Computed values

formula	space group	case	theory	flat-surface absorptance averaged over the solar spectrum [%]	daylight transmittance at a film thickness of 200 nm [%]	spectral bandwidth of optical hyperbolicity [eV]	polarization-dependent reflectance difference (555 nm) [points]
Mo3AlO8	P-1, No. 2	wavelength: 555, thickness: 200	r²SCAN	71	8	0.00	11